Computed values

Crystal  Space group  Case  Theory  Remark  Result
Hf2CSi  P63/mmc  (11-20) surface, 8.1 Å film  DFT (PBEsol)  -  workfunction 3.47 eV
Y2Fe3Al  No. 166  neutral Fe-on-Al antisite defect, 24-site supercell  HSE06 hybrid DFT  doubtful  net spin magnetisation per cell 30.08 Bohr magnetons